compound	space group	case	functional	remark	maximum change in position of a host atom [Å]
SnGe11	Pmm2	neutral Li interstitial, 24-atom cell	DFT (r2SCAN)	-	0.112
Y6BiP2Te3	P-1	neutral H interstitial, 36-atom cell	DFT (r2SCAN)	-	0.142
ordered Ba0.5Sr0.5Mg2	F-43m	neutral Sr interstitial, 24-atom cell	DFT (r2SCAN)	-	1.446
VMn2Zn	P4/mmm	neutral vanadium on the Zn site, 32-atom cell	DFT (r2SCAN)	doubtful	0.084
Ti4As3	I-43d	neutral As interstitial, 28-atom cell	DFT (r2SCAN)	-	0.838
Ta3Mo	Pmma	neutral Ta-site vacancy (site 2 of 3), 32-atom cell	DFT (r2SCAN)	-	0.154
Mg3AlB8	P6/mmm	neutral H interstitial, 48-atom cell	DFT (r2SCAN)	-	0.112
CaCuSb	P63/mmc	neutral H interstitial, 24-atom cell	DFT (r2SCAN)	-	0.266
NiSe2V2O10	P-1	neutral Ni interstitial, 30-atom cell	DFT (r2SCAN)	-	0.421
Fe2CoGa	P4/mmm	neutral N interstitial, 32-atom cell	DFT (r2SCAN)	-	0.104
ZnBi2MnO6	R3	neutral O-site vacancy (3-fold site), 30-atom cell	hybrid DFT (HSE06)	-	0.240
FeBiO4	Cmmm	neutral O vacancy (4-fold site), 24-atom cell	DFT (r2SCAN)	doubtful: a label or description may not fit the structure that was computed	0.784
anti-CdCl2-type Cs2O	-	neutral Cs interstitial, 36-atom cell	DFT-PBEsol	-	1.462
CoFe	P4mm	neutral B interstitial, 32-atom cell	DFT-PBEsol	-	0.409
RbNaTeBr6	P312	neutral O interstitial, 27-atom cell	DFT (r2SCAN)	-	1.782
CaPt7Sb2P2	I4/mmm	neutral Sb on the Pt site (6-fold site), 24-atom cell	DFT (r2SCAN)	-	0.308
K2CdPbO4	P2/m	neutral H interstitial, 32-atom cell	DFT (r2SCAN)	-	0.447
Ra2IrNiO6	Fm-3m	neutral Ni interstitial, 30-atom cell	DFT (r2SCAN)	-	0.443
Dion–Jacobson CsBiNb2O7	-	neutral O interstitial, 44-atom cell	DFT (r2SCAN)	-	0.638
Fe5Sb4	I4/m	neutral Fe interstitial, 27-atom cell	DFT (r2SCAN)	-	0.264
Na4TiO4	P-1	neutral O vacancy (site 3 of 4), 36-atom cell	DFT (r2SCAN)	-	0.166
Y3Pd8Cu	Cm	neutral C interstitial, 36-atom cell	DFT (r2SCAN)	-	0.595
TaNb4Se2S2	C2/m	neutral S interstitial, 27-atom cell	DFT (r2SCAN)	-	0.264
Ca2Pt3AuGe4	P-4m2	neutral B interstitial, 30-atom cell	DFT (r2SCAN)	-	0.548
Ga3P2As	C2/m	neutral P interstitial, 36-atom cell	DFT (r2SCAN)	-	1.215
Ta5TiC5Si	Cm	neutral C interstitial, 36-atom cell	DFT (r2SCAN)	doubtful: the result may have an error that comes from the set-up or the analysis	2.121
Ta13Mo3	Amm2	neutral Ta-site vacancy (site 5 of 7), 32-atom cell	DFT (r2SCAN)	-	0.140
La2Ni4P3	I-4m2	neutral La interstitial, 36-atom cell	DFT (r2SCAN)	-	1.498
YPdAs2	C2/m	neutral H interstitial, 32-atom cell	DFT (r2SCAN)	-	0.345
Ta4Nb2C3	P31m	neutral Ta interstitial, 27-atom cell	DFT (r2SCAN)	-	2.097
MgTlF3	Pm-3m	neutral Cu interstitial, 40-atom cell	DFT (r2SCAN)	-	0.455
Sr2InAs2	Cc	neutral H interstitial, 30-atom cell	DFT (r2SCAN)	-	1.276